First-principles data

According to r2SCAN-D4//ωB97X-D3(BJ), an intermediate of the gas-phase ligand exchange WBr5 + BH3 → WHBr4 + BH2Br (doublet, with both the old and the new bonds) (remark: not checked against measurements; strong spin-orbit coupling is left out) has a ΔH(298 K) relative to separated reactants of -85.3 kJ/mol. According to PBE0-D3(BJ)//ωB97X-D3(BJ) (ωB97X-V for some structures), an intermediate of the gas-phase oxidative addition Ru(cymene) + H2 → RuH2(cymene) (triplet, with both the old and the new bonds; cymene: p-cymene) (remark: not checked against measurements) has a ΔH(298 K) relative to separated reactants of -88.5 kJ/mol. At the PW6B95-D3(BJ)//ωB97X-D3(BJ) level, an intermediate in the gas-phase ligand-exchange reaction AlH(CH$_3$)$_2$ + Al(C$_2$H$_5$)$_3$ → Al(C$_2$H$_5$)(CH$_3$)$_2$ + AlH(C$_2$H$_5$)$_2$ (singlet, both breaking and forming bonds present) (remark: not checked against measurements) shows a ΔH(298 K) relative to separated reactants of -125.0 kJ/mol. At the ωB97M-V//ωB97X-D3(BJ) level, an intermediate of the gas-phase reaction Hf(N(CH3)2)4 + cyclo[NHSiH2NHSiH2] → Hf(NHSiH2NHSiH2N(CH3)2)(N(CH3)2)3 (singlet, with both the old and the new bonds; second reactant: a molecular model of a silazane ring of two Si; surface modeled: silicon nitride) (remark: not checked against measurements; a structure keeps a stray imaginary mode) shows a ΔH(298 K) relative to separated reactants of -80.4 kJ/mol. At the ωB97M-V//ωB97X-D3(BJ) level, the pre-reaction complex for the gas-phase reaction MoOCl$_4$ + B(OH)(OSiH$_3$)$_2$ → MoO(OB(OSiH$_3$)$_2$)Cl$_3$ + HCl (singlet; second reactant: a molecular model of boron's hydroxyl; surface modeled: silica) (remark: not checked against measurements) shows a ΔH(298 K) relative to separated reactants of -49.0 kJ/mol. According to ωB97M-V//ωB97X-D3(BJ), the product complex for Si(OCH$_3$)$_3$(CH$_2$CH$_2$CH$_3$) + HOSiH$_2$OSiH$_2$OH → Si(OCH$_3$)$_2$(CH$_2$CH$_2$CH$_3$)(OSiH$_2$OSiH$_2$OH) + CH$_3$OH in the gas phase (singlet; path: proton relay through the neighboring OH; second reactant: a molecular model of a pair of neighbouring silanols; surface modeled: silica) (remark: not checked against measurements) has a ΔH(298 K) relative to separated reactants of -78.9 kJ/mol. According to PW6B95-D3(BJ)//ωB97X-D3(BJ) (ωB97X-V for some structures), the reactant complex of the gas-phase oxidative addition Ru(cymene) + HI → RuH(cymene)I (triplet; cymene: p-cymene) (remark: not checked against measurements) has a ΔH(298 K) relative to separated reactants of -77.2 kJ/mol. At the PW6B95-D3(BJ)//ωB97X-D3(BJ) level, the reactant complex of the gas-phase reaction Al(CH3CH(CH3)O)(CH3)2 + Si(OH)(CH3)(OSiH3)2 → Al(OSi(CH3)(OSiH3)2)(CH3)2 + CH3CH(CH3)OH (singlet; second reactant: a molecular model of a silanol beside a methyl; surface modeled: a low-k organosilicate) (remark: not checked against measurements) shows a ΔH(298 K) relative to separated reactants of -100.8 kJ/mol. According to PW6B95-D3(BJ)//ωB97X-D3(BJ) (ωB97X-V for some structures), the product complex of the gas-phase oxygen transfer Ru(C6H6) + N2O → RuO(C6H6) + N2 (triplet) (remark: not checked against measurements) has a ΔH(298 K) relative to separated reactants of -285.0 kJ/mol. At the r2SCAN-D4//ωB97X-D3(BJ) level, the post-reaction complex for the gas-phase ligand metathesis MoCl$_5$ + AlI$_3$ → MoCl$_4$I + AlClI$_2$ (in the doublet electronic state) (remark: not checked against measurements) shows a ΔH(298 K) relative to separated reactants of -111.4 kJ/mol. According to r2SCAN-D4//ωB97X-D3(BJ), an intermediate in the gas-phase ligand-exchange reaction AlF$_3$ + Al(CH$_3$)$_2$Cl → AlClF$_2$ + Al(CH$_3$)$_2$F (singlet, both breaking and forming bonds present) (remark: not checked against measurements) has a ΔH(298 K) relative to separated reactants of -181.6 kJ/mol. According to r2SCAN-D4//ωB97X-D3(BJ), the pre-reaction complex of the gas-phase addition RuOF$_4$ + CH$_3$OH → Ru(CH$_3$O)(OH)F$_4$ (spin multiplicity 1) (remark: not checked against measurements) has a ΔH(298 K) relative to separated reactants of -55.6 kJ/mol. According to ωB97M-V//ωB97X-D3(BJ), the product complex of the gas-phase protolysis Hf(N(CH3)2)4 + HCl → Hf(N(CH3)2)3Cl + HN(CH3)2 (spin multiplicity 1) (remark: not checked against measurements) has a ΔH(298 K) relative to separated reactants of -185.2 kJ/mol. At the PW6B95-D3(BJ)//ωB97X-D3(BJ) level, the reactant complex of the gas-phase abstraction RuOF4 + SiCl3 → RuOF3 + SiCl3F (doublet) (remark: not checked against measurements) shows a ΔH(298 K) relative to separated reactants of -15.6 kJ/mol. According to r2SCAN-D4//ωB97X-D3(BJ) (ωB97X-V for some structures), the pre-reactive complex for the oxidative addition reaction Ru(C$_6$H$_6$) + NH$_3$ → RuH(C$_6$H$_6$)(NH$_2$) in the gas phase (triplet multiplicity) (remark: not checked against measurements) has a ΔH(298 K) relative to separated reactants of -109.0 kJ/mol. According to r2SCAN-D4//ωB97X-D3(BJ), the reactant complex of the gas-phase abstraction Pt(MeCp)(CH3)3 + OH → Pt(cyclo[C(CH2)CHCHCHCH])(CH3)3 + H2O (in the doublet electronic state) (remark: not checked against measurements) has a ΔH(298 K) relative to separated reactants of -25.4 kJ/mol. At the ωB97M-V//ωB97X-D3(BJ) level, the precursor complex in the gas-phase ligand metathesis of NbBr$_5$ with Al(C$_2$H$_5$)$_3$ giving Nb(C$_2$H$_5$)Br$_4$ and Al(C$_2$H$_5$)$_2$Br (spin multiplicity 1) (remark: not checked against measurements) shows a ΔH(298 K) relative to separated reactants of -39.4 kJ/mol. At the PW6B95-D3(BJ)//ωB97X-D3(BJ) level, an intermediate of the gas-phase reaction Zr(N(CH3)2)4 + cyclo[OSiH2OSiH2] → Zr(OSiH2OSiH2N(CH3)2)(N(CH3)2)3 (singlet, with both the old and the new bonds; second reactant: a molecular model of a siloxane ring of two Si; surface modeled: silica) (remark: not checked against measurements) shows a ΔH(298 K) relative to separated reactants of -133.8 kJ/mol. According to PW6B95-D3(BJ)//ωB97X-D3(BJ), an intermediate in the gas-phase ligand-exchange reaction IrCl(CO)$_3$ + BH$_3$ → IrH(CO)$_3$ + BH$_2$Cl (singlet, both breaking and forming bonds present) (remark: not checked against measurements) has a ΔH(298 K) relative to separated reactants of -83.9 kJ/mol. At the r2SCAN-D4//ωB97X-D3(BJ) level, the post-reaction complex for the gas-phase ligand metathesis Nb(CH$_3$O)$_5$ + AlH$_3$ → NbH(CH$_3$O)$_4$ + AlH$_2$(CH$_3$O) (spin multiplicity 1) (remark: not checked against measurements) shows a ΔH(298 K) relative to separated reactants of -189.6 kJ/mol. According to PBE0-D3(BJ)//ωB97X-D3(BJ), the post-reaction complex for the gas-phase ligand metathesis MoO$_2$I$_2$ + Al(CH$_3$)$_3$ → MoO$_2$(CH$_3$)I + Al(CH$_3$)$_2$I (spin multiplicity 1) (remark: not checked against measurements) has a ΔH(298 K) relative to separated reactants of -123.9 kJ/mol. According to PW6B95-D3(BJ)//ωB97X-D3(BJ), the product complex of the gas-phase ligand exchange InCp + Al(CH3)3 → In(CH3) + Al(CH3)2Cp (spin multiplicity 1) (remark: not checked against measurements) has a ΔH(298 K) relative to separated reactants of 53.3 kJ/mol. According to PBE0-D3(BJ)//ωB97X-D3(BJ), the product complex of the gas-phase protolysis Ir(acac)(CO)2 + N2H4 → Ir(NH2NH)(CO)2 + Hacac (singlet; Hacac: acetylacetone (enol), acac: acetylacetonate) (remark: not checked against measurements) has a ΔH(298 K) relative to separated reactants of 28.1 kJ/mol. At the PW6B95-D3(BJ)//ωB97X-D3(BJ) level, the reactant complex of the gas-phase reaction MoOF4 + SiH(OSiH3)3 → MoO(Si(OSiH3)3)F3 + HF (singlet; second reactant: a molecular model of a hydride; surface modeled: silica) (remark: not checked against measurements) shows a ΔH(298 K) relative to separated reactants of -59.6 kJ/mol. According to r2SCAN-D4//ωB97X-D3(BJ), the pre-reaction complex for the gas-phase abstraction reaction MoOF$_4$ + SiH$_3$ → MoOF$_3$ + SiH$_3$F (in the doublet electronic state) (remark: not checked against measurements) has a ΔH(298 K) relative to separated reactants of -18.2 kJ/mol. At the PW6B95-D3(BJ)//ωB97X-D3(BJ) level, an intermediate (IM) formed from TiBr$_4$ and SiF$_2$ en route to the insertion product Ti(SiBrF$_2$)Br$_3$ in the gas phase (singlet, both breaking and forming bonds present) (remark: not checked against measurements) shows a ΔH(298 K) relative to separated reactants of -41.6 kJ/mol. At the r2SCAN-D4//ωB97X-D3(BJ) level, the reactant complex of the gas-phase oxygen transfer RhCl(CO) + N2O → RhOCl(CO) + N2 (triplet multiplicity) (remark: not checked against measurements) shows a ΔH(298 K) relative to separated reactants of -30.1 kJ/mol. At the PW6B95-D3(BJ)//ωB97X-D3(BJ) level, the reactant complex of the gas-phase ligand exchange TaI5 + Al(C2H5)3 → Ta(C2H5)I4 + Al(C2H5)2I (singlet) (remark: not checked against measurements) shows a ΔH(298 K) relative to separated reactants of -55.0 kJ/mol. According to ωB97M-V//ωB97X-D3(BJ), an intermediate of the gas-phase ligand exchange Cu(iPr-amd) + Al(CH3)2Cl → CuCl + Al(iPr-amd)(CH3)2 (singlet, with both the old and the new bonds; iPr-amd: N,N'-diisopropylacetamidinate) (remark: not checked against measurements) has a ΔH(298 K) relative to separated reactants of -243.4 kJ/mol. According to r2SCAN-D4//ωB97X-D3(BJ), the reactant complex of the gas-phase ligand exchange InCl3 + SiH3N(CH3)2 → In(N(CH3)2)Cl2 + SiH3Cl (singlet) (remark: not checked against measurements) has a ΔH(298 K) relative to separated reactants of -119.8 kJ/mol. At the r2SCAN-D4//ωB97X-D3(BJ) level, the reactant complex of the gas-phase ligand exchange Ru(EtCp)(dmpd) + Al(CH3)3 → Ru(dmpd)(CH3) + Al(EtCp)(CH3)2 (singlet; dmpd: 2,4-dimethylpentadienyl) (remark: not checked against measurements) shows a ΔH(298 K) relative to separated reactants of -44.8 kJ/mol. According to r2SCAN-D4//ωB97X-D3(BJ), the product complex of the gas-phase ligand exchange Hf(N(CH3)2)4 + AlH3 → HfH(N(CH3)2)3 + AlH2(N(CH3)2) (spin multiplicity 1) (remark: not checked against measurements) has a ΔH(298 K) relative to separated reactants of -172.6 kJ/mol.